First-principles data

an optimally tuned hybrid (PBE-based) gives Ac₃AgSe₇Si in P6₃ a tuned share of exact exchange at short range of 35.5 % and a spread of the Wannier function that it's tuned on of 2.69 Å². HSE06 predicts that La₂Pd₂S in P3̄m1 has a calculated band gap of 0.00 eV.